Task: estimate the r²SCAN result for ZrSi2 (space group Cmcm) (-1.5% uniaxial strain along [100]) (remark: without LO-TO splitting).
Answer: highest Γ-point phonon frequency 460 1/cm

Q: What does r²SCAN give for MgGaNO (space group Pca21) (remark: without LO-TO splitting)?
A: The highest Γ-point phonon frequency is 708 1/cm.

Q: What does PET-OMat-S+D3(BJ) (machine-learned potential) give for ordered Cd$_{0.75}$Zn$_{0.25}$Se (space group R3m, No. 160) (at 3 gigapascals) (remark: without LO-TO splitting)?
A: The highest Γ-point phonon frequency is 237 1/cm.

Q: What does GGA-PBEsol give for As1 La2 Nb1 O8 (space group I$\bar{4}$m2, No. 119) (+2% biaxial strain parallel to (100), zero out-of-plane strain) (remark: without LO-TO splitting)?
A: The highest Γ-point phonon frequency is 845 1/cm.

Q: What does PET-OMat-S (machine-learned potential) give for Ge3SeTe2 (space group C2/c) (remark: without LO-TO splitting)?
A: The highest Γ-point phonon frequency is 160 1/cm.

Q: What does r²SCAN+D3(BJ) give for Ca2 In2 S5 (space group P$\bar{3}$m1, No. 164) (remark: without LO-TO splitting)?
A: The highest Γ-point phonon frequency is 423 1/cm.

Q: What does PET-OMat-S (machine-learned potential) give for Au3 Sb1 (space group Pmmn, No. 59) (remark: without LO-TO splitting)?
A: The highest Γ-point phonon frequency is 127 1/cm.

Q: What does PET-OMat-S (machine-learned potential) give for Ba1 P2 Sr1 Zn1 (space group Cmc2$_1$, No. 36) (remark: without LO-TO splitting)?
A: The highest Γ-point phonon frequency is 264 1/cm.